Crystal & Space group & Theory & Result \\
\hline
NiCu2Au4 & I4/mmm & DFT (r2SCAN) & 3d orbital population per Ni atom (occupied states) 9.0; E$_F$-referenced center of mass of the occupied Ni 3d partial DOS -1.06 eV; 3d orbital population per Cu atom (occupied states) 9.8; E$_F$-referenced center of mass of the occupied Cu 3d partial DOS -2.47 eV; 5d orbital population per Au atom (occupied states) 9.7; E$_F$-referenced center of mass of the occupied Au 5d partial DOS -4.59 eV \\
C10H13N5OS & C2 & r²SCAN+rVV10 shifted to the HSE06 gap & RI (long-wavelength limit) 1.81; electronic dielectric constant 3.27; refractive index n (λ = 589 nm) 1.86; zero-frequency electronic birefringence Δn(0) 0.349; 589 nm birefringence 0.399; V$_d$ 22 \\
CaZnOSe & Cmc21 & DFT (r2SCAN) & CBM effective mass 0.26 m0 \\
Rh1 Si1 Ta1 & Pnma & DFT (r2SCAN) & Ta 5d partial density of states at the Fermi level per eV per Ta atom 0.25; Rh 4d partial density of states at the Fermi level per eV per Rh atom 0.19; Si 3p partial density of states at the Fermi level per eV per Si atom 0.042 \\
Mg1 O6 Sb1 Sr2 & Fm$\bar{3}$m & DFT (r2SCAN) & C$_{abs}$/V of a small sphere in water (400–700 nm) 1.1 μm²/μm³; C$_{abs}$/V of a small sphere in water (700–1350 nm) 19 μm²/μm³ \\
Bi1 Zn12 & I4/mmm & DFT (r2SCAN) & R(450 nm) 85 %; R(550 nm) 85 %; R(633 nm) 84 %; R(650 nm) 84 % \\
YAg5Te4 & Immm & r²SCAN+rVV10 shifted to the HSE06 gap & calculated excess of the optical onset over the energy gap 0.05 eV; direct absorption onset at α = 10 μm⁻¹ 1.99 eV; linear absorption coefficient (direct transitions, 589 nm) 10 per μm; ideal solar cell efficiency for a 0.5 μm thick absorber with direct absorption only 22.0 % \\
Cl5 Na1 Np1 Rb1 & C2/c & r²SCAN+U & net spin moment 0.5 μB per atom \\
Fe1 Ge1 Ni2 & P4/mmm & DFT (r2SCAN) & 4p orbital population per Ge atom (occupied states) 3.2; E$_F$-referenced center of mass of the occupied Ge 4p partial DOS -4.82 eV \\
Ca4 Pt2 Zn3 & C2/m & DFT (r2SCAN) & calculated band gap 0.0 eV \\
As4 Ca2 Cu1 Rh3 & P$\bar{4}$m2 & DFT (r2SCAN) & 4p orbital population per As atom (occupied states) 3.8; E$_F$-referenced center of mass of the occupied As 4p partial DOS -4.05 eV \\
Mg2Ag3 & C2/m & DFT (r2SCAN) & ω$_p$ 7.79 eV; Fermi-surface rms average of v$_F$ 12.5 ×10⁵ m/s; ρ$_0$ × λ 10.5 ×10⁻¹⁶ Ω m²; lowest plasma frequency ω$_p$ 7.54 eV; max. plasma freq. 8.23 eV; product of resistivity and electron mean free path along the most favourable axis 9.73 ×10⁻¹⁶ Ω m² \\